Simulation summary

- CaCoGa3 (C2/m): r2SCAN log-log slope of magnetic moment versus volume 2.83, K 80.0 GPa
- Rb3Au3Sb2 (R-3m): r²SCAN with spin–orbit coupling r2SCAN-calculated gap including spin-orbit effects 1.22 eV
- TiAs (P6_3/mmc): r2SCAN 400–700 nm absorption cross section per volume of a sphere in water in the small-particle limit 14 μm²/μm³, 700–1350 nm absorption cross section per volume of a sphere in water in the small-particle limit 5.5 μm²/μm³
- Ti2PdCu2Zn2 (R-3m): r2SCAN n(Zn 3d) per atom summed over filled states 9.9, Zn 3d-band center vs. EF (occupied states) -7.47 eV
- LiCa2FeN2 (P4_2/mnm): r2SCAN in-plane (ab) hole effective mass 7.5 mₑ, hole effective mass along [001] 10 mₑ
- Ag(C4H4N2)(NO2) (C2/c): r²SCAN+rVV10 mean Bader basin volume V_Bader of Ag 19.2 Å^3, mean Bader basin volume V_Bader of C 9.0 Å^3, mean Bader basin volume V_Bader of O 14.9 Å^3, mean Bader basin volume V_Bader of N 12.0 Å^3, mean Bader basin volume V_Bader of H 5.4 Å^3
- Ce6Mg23Sb (Fm-3m): r2SCAN ε″ (interband, 3 eV) 11, ε″ (interband, 5 eV) 2.9
- Ag3SnTe2 (C2/m): r²SCAN+rVV10 ρλ along the worst axis 189 ×10⁻¹⁶ Ω m²
- CuMn2S4 (Fd-3m): r2SCAN shear modulus G 31.7 GPa, Young's modulus (Y) 84.9 GPa, Poisson ratio (ν) 0.34, calculated density 4.14 g/cm^3, K 87.7 GPa, universal anisotropic index 1.3
- B11 TiAg: r2SCAN Ti-site Vzz -0.06 ×10²¹ V/m², Ti quadrupolar asymmetry parameter ηQ 0.00, magnitude of CQ(Ti) 0.382 MHz, highest ν_NQR(Ti) 0.082 MHz, Ag-site Vzz -1.09 ×10²¹ V/m², Ag quadrupolar asymmetry parameter ηQ 0.00
- MgSe (Pm-3n): r²SCAN+rVV10 K/G 4.26, longitudinal sound velocity 4.44 km/s, transverse speed of sound 1.88 km/s, vm 2.12 km/s, θD 199 K, κL,min 0.45 W m⁻¹ K⁻¹
- CsInNbCl6 (C2/c): r²SCAN+rVV10 mean Bader basin volume V_Bader of Cs 39.6 Å^3, mean Bader basin volume V_Bader of In 32.6 Å^3, mean Bader basin volume V_Bader of Nb 12.2 Å^3, mean Bader basin volume V_Bader of Cl 32.1 Å^3
- Nb2Mn3Al (P6_3/mmc): r2SCAN elastic stiffness C11 254 GPa, elastic stiffness C12 36.3 GPa, elastic stiffness C13 44.9 GPa, elastic stiffness C33 259 GPa, elastic stiffness C44 99.2 GPa
- Co2NpCl8 (C2/c): r²SCAN+U+rVV10 Co-site Vzz 8.34 ×10²¹ V/m², Co quadrupolar asymmetry parameter ηQ 0.60, magnitude of CQ(Co) 84.7 MHz, highest ν_NQR(Co) 17.5 MHz
- MgV2O2F6 (P1): r²SCAN+U a-axis electron effective mass 0.72 mₑ, me* at 3° from b 5.0 mₑ
- LaScMgIn (F-43m): r2SCAN density of states at the Fermi level 0.76 per eV per atom
- Na6PdAu2 (R-3m): r2SCAN average net Bader charge per Na atom 0.74 e, average net Bader charge per Pd atom -1.18 e, average net Bader charge per Au atom -1.64 e
- Ga2Al3O8 (C2/m): r2SCAN ΔHf -2.62 eV atom⁻¹
- KCa2Ta3O10 (P4/mmm): r²SCAN shifted to the HSE06 gap absorption threshold for vertical transitions at α = 1 μm⁻¹ 4.88 eV, calculated onset–gap separation (E_onset − E_gap) 1.18 eV, absorption threshold for vertical transitions at α = 10 μm⁻¹ 5.76 eV, α at 589 nm (direct transitions only) 0.00 per μm, ideal solar cell efficiency for a 0.5 μm thick absorber with direct absorption only 0.0 %
- Sr2PdO4 (Pbam): r2SCAN ΔE(VB1–VB2) 0.14 eV
- Sc4Pt2ZnGa (R-3m): r2SCAN (remark: metallic, and in good metals electrons carry most of the heat) K/G 2.40, longitudinal sound velocity 4.73 km/s, transverse speed of sound 2.45 km/s, vm 2.74 km/s, θD 311 K, κL,min 0.78 W m⁻¹ K⁻¹
- Sc2SnSe4 (Cmcm): r2SCAN conduction-band effective mass 0.65 mₑ
- Au6Zn8Ge (R-3): r2SCAN ΔHf -0.16 eV atom⁻¹
- TaRh2Pt6 (P4_2/mnm): r2SCAN ΔHf -0.43 eV atom⁻¹
- Sr2InNpS6 (P2_1/c): r²SCAN+rVV10 minimum Np–S interatomic distance 2.58 Å, minimum In–S interatomic distance 2.59 Å, minimum Sr–S interatomic distance 2.96 Å
- V2MoO8 (Cm): r²SCAN with spin–orbit coupling SOC-induced valence-band spin splitting 0.00 meV, spin-splitting energy ΔE (CB) 0.00 meV
- ZrCrZn11 (C2/m): r2SCAN plasma energy 3.16 eV, Fermi-surface rms average of vF 4.73 ×10⁵ m/s, bulk resistivity × electron mean free path 25.8 ×10⁻¹⁶ Ω m², minimum plasma energy ħω_p 2.71 eV, maximum plasma frequency 3.62 eV, ρλ product along the best axis 20.5 ×10⁻¹⁶ Ω m²
- Y2Ir5B4 (Fmmm): r2SCAN shear modulus G 121 GPa, Young's modulus (Y) 309 GPa, Poisson ratio (ν) 0.28, calculated density 13 g/cm^3, K 230 GPa, universal anisotropic index 0.23
- BaYMn2O5 (P4/nmm): r²SCAN+U plasma energy 1.03 eV, Fermi-surface rms average of vF 2.60 ×10⁵ m/s, bulk resistivity × electron mean free path 126 ×10⁻¹⁶ Ω m², minimum plasma energy ħω_p 0.06 eV, maximum plasma frequency 1.26 eV, ρλ product along the best axis 84.4 ×10⁻¹⁶ Ω m²
- C12H16Br2MnN8 (C2/c): r²SCAN+rVV10 mean Mn spin moment together with the spin it induces in its surroundings 5 Bohr magnetons
- V15WFe4 (P4/mmm): r2SCAN spin contribution to the total magnetic moment with SOC 0.93 μB per formula unit
- CaGa2As2 (R-3m): GW (G0W0@HSE06) calculated lowest direct bandgap 0.75 eV, quasiparticle renormalization factor Z at the VBM 0.77, QP weight at the CBM 0.78, calculated band gap in the presence of spin-orbit coupling 0.69 eV, calculated Eg^dir (with SOC) 0.75 eV